First-principles data

At the r²SCAN+rVV10 level, NaIn2PaSe4 in P2/m shows a minimum protactinium–selenium bond distance d_min of 2.70 angstrom, a minimum sodium–selenium bond distance d_min of 2.94 angstrom and a minimum indium–selenium bond distance d_min of 3.11 angstrom. At the r2SCAN level, InTi2C MAX phase shows a Ti 3d partial density of states at the Fermi level per eV per Ti atom of 0.47, an In 5s partial density of states at the Fermi level per eV per In atom of 0.030, an In 5p partial density of states at the Fermi level per eV per In atom of 0.094 and a C 2p partial density of states at the Fermi level per eV per C atom of 0.019.